V migration by the vacancy mechanism in MoC in P-6m2 (on Mo's site, paired with a vacancy of Mo) was studied in optB86b-vdW on r2SCAN geometries (remark: the same calculation in r2SCAN missed its lab check), where its Q at fixed vacancy concentration equals 2.84 eV.
Within r2SCAN, vacancy-mediated migration of Fe in hexagonal Ti$_{3}$SiC$_{2}$ (titanium silicon carbide) in #194 (on the Si sublattice, in a pair with one Si vacancy) (remark: this method missed its lab check; a lower path may be missing) is found to have a Q at fixed vacancy concentration of 0.79 eV.
Cd migration by the vacancy mechanism in MoP in P-6m2 (on Mo's site, paired with a vacancy of Mo) was studied in optB86b-vdW on r2SCAN geometries (remark: the same calculation in r2SCAN missed its lab check; a structure wasn't relaxed in its final electronic state; a saddle isn't fully relaxed), where its Q at fixed vacancy concentration equals 3.63 eV.
Within optB86b-vdW on r2SCAN geometries, vacancy-mediated migration of In in cubic ZrN (zirconium nitride) in #225 (on the N sublattice, in a pair with one N vacancy) (remark: the same calculation in r2SCAN missed its lab check) is found to have a Q at fixed vacancy concentration of 3.00 eV.
Within PBEsol on r2SCAN geometries, vacancy-mediated migration of Co in hexagonal NbSi$_{2}$ (niobium disilicide) in #180 (on the Nb sublattice, in a pair with one Nb vacancy) (remark: the same calculation in r2SCAN missed its lab check; an upper bound) is found to have a Q at fixed vacancy concentration of 4.46 eV.
Within PBEsol on r2SCAN geometries, vacancy-mediated migration of Sb in tetragonal WSi$_{2}$ (tungsten disilicide) in #139 (on the Si sublattice, in a pair with one Si vacancy) (remark: the same calculation in r2SCAN missed its lab check; may not be converged with the cell's size) is found to have a Q at fixed vacancy concentration of 0.04 eV.
Within optB86b-vdW on r2SCAN geometries, Pd migration by the vacancy mechanism in TiTaN2 in I41/amd (an ordered alloy, on N's site, paired with a vacancy of N) (remark: the same calculation in r2SCAN missed its lab check) is found to have a Q at fixed vacancy concentration of 2.43 eV.
Vacancy-mediated migration of La in cubic AlSc in #221 (from substitutional La on the Al sublattice plus an Al vacancy, the most stable pair having La on an Sc site) was studied in r2SCAN (remark: this method missed its lab check; the whole cell distorts, so it may depend on the cell's size; may not be converged with the cell's size; an upper bound), where its Q at fixed vacancy concentration equals 1.99 eV.
Au migration by the vacancy mechanism in OsAl in Pm-3m (on Os's site, paired with a vacancy of Os) was studied in PBEsol on r2SCAN geometries (remark: the same calculation in r2SCAN missed its lab check; an upper bound), where its Q at fixed vacancy concentration equals 2.99 eV.
Within optB86b-vdW on r2SCAN geometries, vacancy-mediated migration of Zr in hexagonal AlTi$_{2}$C in #194 (on the Al sublattice, in a pair with one Al vacancy) (remark: the same calculation in r2SCAN missed its lab check; an upper bound) is found to have a Q at fixed vacancy concentration of 0.83 eV.
Vacancy-mediated migration of Ge in orthorhombic ZrSi$_{2}$ (zirconium disilicide) in #63 (Si-site substitution with a V_Si partner, c < a < b setting) was studied in RPBE on r2SCAN geometries (remark: the same calculation in r2SCAN missed its lab check), where its Q at fixed vacancy concentration equals 1.06 eV.